First-principles data

Task: estimate the HSE06 on r2SCAN geometries result for an O atom (bonded to 3 In and 1 Zn; 2.63 Å from the defect) at interstitial H (charge -1; as H on metal; nearest metals In at 1.8 Å, Zn at 1.9 Å, In at 2.5 Å, In at 2.8 Å and Zn at 2.8 Å) in a-InZnO (In:Zn = 1:1) (remark: such values missed their lab check; a learned potential made the glass; usually not the lowest form at this charge).
Answer: C_Q(¹⁷O) -1.98 MHz